First-principles data

Si(100)-(2×1) with Br-saturated dimers (1 Br on each dimer Si), one impact of a neutral 5 eV Cl atom, incident along the normal, on a line that passes 0.93 Å from Br 2.1 Å above the top and 0.70 Å from Si at the top, slab at 0 K, depths below the host's highest atom, negative above it; r²SCAN molecular dynamics (remark: one trajectory, not a mean); E_kin,slab(t = 1.3 fs): 0.00 eV; E_kin,slab(t = 13 fs): 0.00 eV; E_kin,slab(t = 24.7 fs): 0.01 eV; E_kin,slab(t = 36.6 fs): 0.05 eV; E_kin,slab(t = 47.3 fs): 0.73 eV; E_kin,slab(t = 56.3 fs): 2.02 eV